First-principles data

O-site Cl dopant in a-InGaZnO4 (270 K/ps quench), at an O site originally bonded to Ga at 1.82 Å, Ga at 1.84 Å, In at 2.31 Å; hybrid DFT (HSE06) (remark: a learned potential made the glass; not checked against measurements; one site in one model; may include the glass's own relaxation; includes a lasting rearrangement of the glass); transition level below conduction band (+1/-1) -0.22 eV